Simulation summary

According to hybrid DFT (HSE06), the H–Te complex ($\mathrm{H_{i}}$–$\mathrm{Te_{P}}$) in gallium phosphide (GaP) (charge +1, spin 1/2, about Cs symmetry, nucleus: P with 4 Ga at 2.36 to 2.37 Å, 2.36 Å from the atom with the most spin, mean of 2 alike) (remark: this charge is never the stable one; the isotropic part lacks core polarization) has an isotropic ³¹P hyperfine coupling constant of 65.5 MHz and a ³¹P anisotropic hyperfine coupling constant b (A∥ = a + 2b) of 11.0 MHz.